First-principles data

| Compound | Case | Functional | Remark | Initial-state contribution to the O 1s binding energy shift from the average over O atoms in the defect-free film [eV] |
|---|---|---|---|---|
| amorphous InGaZnO4 of low density (5.53 g/cm³) | O atom (neighbours Ga at 1.86 Å (which has 4 O), In at 2.20 Å (6 O), In at 2.22 Å (5 O), In at 2.29 Å (5 O)), defect-free, quenched sample 1 | r2SCAN | not checked against measurements; a learned potential made the glass | 0.32 |